Formula & Space group & System & Functional & Result \\
\hline
tetragonal CuAl$_{2}$PSe$_{2}$ & I$\bar{4}$m2 & - & SevenNet-0 (machine-learned potential) & formation enthalpy -0.6 eV/atom \\
trigonal MgCdZn$_{4}$Se$_{6}$ & P3m1 & -0.75% uniaxial strain along [1-100] & GGA-PBEsol & average volume per atom 24 Å³/atom \\
rhombohedral TiBiO$_{3}$ & R$\bar{3}$c & - & vdW-DF2 & average volume per atom 13 Å³/atom \\
cubic VPd$_{3}$ & Pm$\bar{3}$m & -1% biaxial strain in the (001) plane & WC & electronic DOS in a window of about ±0.2 eV centered on the Fermi energy 1.190 states/eV per atom; spin polarization P close to the Fermi level 87.98 %; largest local magnetic moment (spin contribution) 1.340 μ_B \\